Formula & Case & Method & Remark & Result \\
\hline
dissociation of adsorbed N$_2$H$_4$ into NH$_2$NH* and H* on Ru(10$\bar{1}$5) bearing 1.2 2,3-dimethyl-1,3-butadiene per nm² & 1.69 nm² cell, dmbd: 2,3-dimethylbutadiene & optB88-vdW//rev-vdW-DF2 & the same calculation in rev-vdW-DF2 missed its lab check on clean surfaces' barriers & E$_a$ from the adsorbed reactant 0.66 eV; E$_a$ of the reverse step, with the products adsorbed apart as the reference 1.18 eV \\
step cyclo[C(CH$_3$)(SiI$_2$)CHCHCHCH]* → (MeCp)* + SiI$_2$* on scandium/silicon-terminated ScSi(010) (axes c < a < b) & - & rev-vdW-DF2 & this method missed its lab check; a pose with a barely broken bond is lower; the path may rise further; only an estimate, as no saddle converged; a reactant or product has no intact minimum; further bonds break past the saddle & E$_a$ from the adsorbed reactant 0.31 eV \\
reaction Ni(dmap)2* → Ni(dmap)* + dmap* on Ni/Si-terminated NiSi(111) precovered with 2.6 H per nm² & 1.54 nm² cell, dmap: 1-dimethylamino-2-propoxide & rev-vdW-DF2 & this method missed its lab check on clean surfaces' barriers & E$_a$ from the adsorbed reactant 0.35 eV; transition-state energy referenced to the vapour-phase reactant -3.64 eV \\
reaction CO* → C* + O* on Al-terminated RuAl(100) precovered with 11.2 CO per nm² & simulation cell of 1.07 nm² in the surface plane & r²SCAN+rVV10//rev-vdW-DF2 & the same calculation in rev-vdW-DF2 missed its lab check on clean surfaces' barriers; the surface itself rearranges & E$_a$ from the adsorbed reactant 1.90 eV; transition-state energy referenced to the vapour-phase reactant 1.82 eV \\
reaction Hf(CH3O)(MeCp)2(NH3)* → Hf(CH3OH)(MeCp)2(NH2)* on Hf/N-terminated HfN(100) & - & r²SCAN+rVV10//rev-vdW-DF2 & the same calculation in rev-vdW-DF2 missed its lab check; the path's real top is probably higher; only an estimate, as no saddle converged & E$_a$ from the adsorbed reactant 0.95 eV \\
reaction Ir(MeCp)(cod)* → Ir(cyclo[CCH2CH2CHCHCH2CH2CH])(MeCp)* + H* on Ir(211) precovered with 1.1 (MeCp) per nm² & 1.82 nm² cell, cod: 1,5-cyclooctadiene & r²SCAN+rVV10//rev-vdW-DF2 & the same calculation in rev-vdW-DF2 missed its lab check on clean surfaces' barriers; an adsorbate's ring lies on the surface, and has nearly left its metal & E$_a$ from the adsorbed reactant 0.11 eV \\
reaction Cu(hfac)* → Cu* + hfac* on Al/Cu-terminated η2-CuAl(001) (axes b < c < a) & hfac: hexafluoroacetylacetonate & rev-vdW-DF2 & this method missed its lab check & E$_a$ from the adsorbed reactant 0.83 eV \\
reaction C$_2$H$_2$* → CHC* + H* on Ru/Si-terminated CsCl-type RuSi(110) precovered with 14.4 Si per nm² & simulation cell of 0.97 nm² in the surface plane & RPBE//rev-vdW-DF2 & the surface itself rearranges; an adsorbed state may be short-lived; the barrier may be too high, as the path starts above the reactants' lowest state; the barrier may be too low, as DFT didn't follow the whole path & E$_a$ from the adsorbed reactant 1.92 eV \\
splitting of SiH(CH$_3$)$_3$* into co-products SiH(CH$_3$)$_2$* and CH$_3$* on the (111) face of copper & - & rev-vdW-DF2 & this method missed its lab check; a lower path, on which other bonds change too, may exist; only an estimate, as no saddle converged & E$_a$ from the adsorbed reactant 1.16 eV; transition-state energy referenced to the vapour-phase reactant 0.61 eV \\
elementary step SiH$_3$Cl* → SiH$_3$* + Cl* on the Si termination of TaSi$_2$(10$\bar{1}$2) at 7.9 nm⁻² Br precoverage & simulation cell of 1.53 nm² in the surface plane & optB88-vdW//rev-vdW-DF2 & the same calculation in rev-vdW-DF2 missed its lab check on clean surfaces' barriers; the surface itself rearranges; an adsorbed state may be short-lived; the layer has a lower arrangement that the search missed; the layer rearranges into a higher form than its reference, and a lower one may exist; may include a further rebuilding of the surface & E$_a$ from the adsorbed reactant 2.11 eV \\
the reaction Ta(CH3)2(NH2)Cl2* → Ta(CH3)2Cl2* + NH2* on N-terminated ε-TaN(10-11) & - & optB88-vdW//rev-vdW-DF2 & the same calculation in rev-vdW-DF2 missed its lab check; a bond is so stretched that an adsorbate may be little more than its pieces & E$_a$ from the adsorbed reactant 0.26 eV \\
CH$_3$OH* dissociation to CH$_2$OH* and H* on the Rh(111) surface with 1.9 preadsorbed EtCp ligands per nm² & simulation cell of 1.57 nm² in the surface plane & r²SCAN+rVV10//rev-vdW-DF2 & the same calculation in rev-vdW-DF2 missed its lab check on clean surfaces' barriers; the slab's lower magnetic state isn't used & E$_a$ from the adsorbed reactant 0.87 eV; E$_a$ of the reverse step, with the products adsorbed apart as the reference 1.05 eV; transition-state energy referenced to the vapour-phase reactant 0.19 eV \\
reaction cyclo[CH$_2$CH$_2$CH$_2$CH$_2$CH$_2$CH$_2$]* → cyclo[CH$_2$CH$_2$CH$_2$CH$_2$CH$_2$CH]* + H* on Si/Ti-terminated C54-TiSi$_2$(131) (axes a < b < c) & - & optB88-vdW//rev-vdW-DF2 & the same calculation in rev-vdW-DF2 missed its lab check & E$_a$ from the adsorbed reactant 0.96 eV; transition-state energy referenced to the vapour-phase reactant 0.06 eV \\
NiHCl* → NiCl* + H* on the Al-terminated Ni$_2$Al$_3$(10$\bar{1}$1) surface & - & rev-vdW-DF2 & this method missed its lab check & E$_a$ from the adsorbed reactant 0.41 eV \\
RhF$_6$* → RhF$_5$* + F* elementary reaction on Si-terminated MnP-type RhSi ((011) facet, axes b < a < c) with an Rh precoverage of 20.2 per nm² & simulation cell of 1.58 nm² in the surface plane & optB88-vdW//rev-vdW-DF2 & the same calculation in rev-vdW-DF2 missed its lab check on clean surfaces' barriers; an adsorbed state may be short-lived & E$_a$ from the adsorbed reactant 0.33 eV \\
the reaction CH3OH* → CH3* + OH* on Mo(321) precovered with 2.7 CH2CHCH2 per nm² & 1.11 nm² cell & RPBE//rev-vdW-DF2 & a structure isn't fully relaxed; the reactant is unbound in this method, so this means little & E$_a$ from the adsorbed reactant 0.78 eV \\